Calculations on vacancy-assisted Ga migration in RhAl (space group Pm$\bar{3}$m) (on the Rh sublattice, in a pair with one Rh vacancy) with PBEsol on r2SCAN geometries (remark: not checked against measurements) yield a binding energy of the solute–vacancy pair (positive values mean binding) of 0.19 eV.